Computed values

formula & case & method & remark & intrinsic activation energy (relative to the adsorbed reactant) [eV] & transition-state energy relative to the separated reactants [eV] & barrier for the reverse step, starting from the adsorbed products [eV] & E$_a$,overall (largest rise from any state to a later one, incl. desorption) [eV] \\
\hline
β-Si$_3$N$_4$(0001) facet functionalized with F at 6.0/nm² and NH at 6.0/nm² & etch step (*N)SiF3 + CHF3(g) → *N(CHF2) + SiF4(g) (CHF3 breaking the last Si-N back bond; once the site has reacted with 2 HF), surface unit cell of 1.50 nm² & r2SCAN+rVV10 & this method missed its lab check on barriers; a lower path may exist & 3.23 & 2.84 & 3.60 & 3.23 \\